Simulation summary

OH-terminated amorphous HfO2 (6.7 OH nm⁻²), reaction O-H* + MoO2Cl2 → O-MoO2Cl* + HCl at a full inhibitor layer of 3-hexyne (bound by hexyne + H* → C6H11*; 2.5 per nm²), lateral cell area: 1.19 nm² by HSE06-D3(BJ)//r2SCAN+rVV10 (remark: not checked against measurements; one patch of a glass that a learned potential made) => reaction energy from the separated reactants to the separated products 0.28 eV